compound, system, functional, remark, result
trivalent silicon defect (neighbors: 2 Ge + 1 O) near the interface of Si-lattice-matched strained Si0.75Ge0.25(001) with a HfO2-on-SiO2 dielectric, "0.4 Å into Si0.75Ge0.25 from interface 4, bottom Si0.75Ge0.25 (001) face / SiO2", HSE06, one site in one model; one charge is only metastable; this method failed its lab check on Si and SiC, transition level above valence band of Si0.75Ge0.25 (+1/0) -0.04 eV; transition level below conduction band of Si0.75Ge0.25 (+1/0) 0.95 eV; transition level above valence band of amorphous HfO2 (+1/0) 3.47 eV; transition level below conduction band of amorphous HfO2 (+1/0) 2.09 eV; transition level above valence band of amorphous SiO2 (+1/0) 4.04 eV; transition level below conduction band of amorphous SiO2 (+1/0) 3.44 eV
interstitial H near the interface of Si0.75Ge0.25 strained to Si(001), "Si0.75Ge0.25 side of interface 1, 1.3 Å in, coordinated by 2 Si when charged +1 and by 1 Si when charged -1", r2SCAN, one site in one model; its depth differs with its charge; the same calculation in HSE06 missed its lab check, transition level above valence band of Si0.75Ge0.25 (+1/-1) 0.30 eV
O vacancy near the interface of SiO2 on Si0.75Ge0.25(001) at the in-plane lattice constant of Si, "distance to interface 2 = 4.5 Å, in a-SiO2, Si coordination number 2", HSE06, one site in one model; one charge is only metastable; not converged with the cell's size; this method missed its lab check, transition level above valence band of Si0.75Ge0.25 (+2/+1) -0.11 eV; transition level below conduction band of Si0.75Ge0.25 (+2/+1) 1.03 eV; transition level above valence band of amorphous SiO2 (+2/+1) 4.01 eV; transition level below conduction band of amorphous SiO2 (+2/+1) 3.46 eV; transition level above valence band of Si0.75Ge0.25 (+2/0) -1.12 eV; transition level below conduction band of Si0.75Ge0.25 (+2/0) 2.04 eV